DFT results

1. LaB₂ (P6/mmm, No. 191): DFT (r2SCAN) total magnetic moment per atom 0.00 μB/atom
2. YPd2Be2 (P4/mmm): DFT (PBEsol) total magnetic moment per atom 0.00 μB/atom
3. HgScO₂ (R3̄m, No. 166): r2SCAN+rVV10 total magnetic moment per atom 0.00 μB/atom
4. KIO₃ (R3̄, No. 148): DFT (r2SCAN) total magnetic moment per atom 0.00 μB/atom
5. Pb₃Ga₄O₆(PO₄)₂ (P321, No. 150): DFT (r2SCAN) total magnetic moment per atom 0.00 μB/atom
6. Sr₂SnB₆S₁₂ (Cc, No. 9): DFT (LDA) total magnetic moment per atom 0.00 μB/atom
7. Ti2V2AlC2N (P63/mmc): DFT (r2SCAN) total magnetic moment per atom 0.00 μB/atom
8. Li₄Si₂H (Cmmm, No. 65): DFT (r2SCAN) total magnetic moment per atom 0.00 μB/atom
9. Sc2ON (P4/mmm): DFT (r2SCAN) total magnetic moment per atom 0.00 μB/atom
10. ordered TlTe₀.₅S₁.₅ (Pnma, No. 62): r2SCAN+rVV10 total magnetic moment per atom 0.00 μB/atom
11. ZnInPS (P4̄2₁m, No. 113): hybrid DFT (HSE06) total magnetic moment per atom 0.00 μB/atom
12. RbNaMg2F6 (Pmm2): DFT (r2SCAN) total magnetic moment per atom 0.00 μB/atom
13. Pb3P4O13 (P-1): DFT (r2SCAN) total magnetic moment per atom 0.00 μB/atom
14. YAl3C3 (R3m): r2SCAN+rVV10 total magnetic moment per atom 0.00 μB/atom
15. Li₂BC (R3̄m, No. 166): r2SCAN+rVV10 total magnetic moment per atom 0.00 μB/atom
16. MgPtAl2 (Fm-3m): DFT (r2SCAN) total magnetic moment per atom 0.00 μB/atom
17. Ba2TiO3(TeO3) (R3m): hybrid DFT (HSE06) total magnetic moment per atom 0.00 μB/atom
18. Li4NH (I41/a): r2SCAN+rVV10 total magnetic moment per atom 0.00 μB/atom
19. Zn₄TeCl₆ (R3, No. 146): r2SCAN+rVV10 total magnetic moment per atom 0.00 μB/atom
20. Mg₃Ru₂Ge (Fd3̄m, No. 227): DFT (r2SCAN) total magnetic moment per atom 0.00 μB/atom
21. SrCaTi₂O₆ (Ama2, No. 40): DFT (r2SCAN) total magnetic moment per atom 0.00 μB/atom
22. SrMgGe (Pnma): DFT (r2SCAN) total magnetic moment per atom 0.00 μB/atom
23. SrPd₅ (P6/mmm, No. 191): DFT (r2SCAN) total magnetic moment per atom 0.00 μB/atom
24. Hf4PtAg (P4/mmm): DFT (r2SCAN) total magnetic moment per atom 0.00 μB/atom
25. CaPdN (P4/nmm, No. 129): r2SCAN+rVV10 total magnetic moment per atom 0.33 μB/atom
26. OsO₂Cl (Cmcm, No. 63): DFT (r2SCAN) total magnetic moment per atom 0.00 μB/atom
27. AgAsS₂ (C2/c, No. 15): r2SCAN+rVV10 total magnetic moment per atom 0.00 μB/atom
28. HgICl (Cmc2₁, No. 36): r2SCAN+rVV10 total magnetic moment per atom 0.00 μB/atom
29. RbZn₂ScS₄ (P3̄m1, No. 164): DFT (r2SCAN) total magnetic moment per atom 0.00 μB/atom
30. Tl₂Se (P31m, No. 157): r2SCAN+rVV10 total magnetic moment per atom 0.00 μB/atom
31. Mo2ReB2 (P4/mbm): DFT (r2SCAN) total magnetic moment per atom 0.00 μB/atom
32. Hg(CNO)₂ (R3̄m, No. 166): r2SCAN+rVV10 total magnetic moment per atom 0.00 μB/atom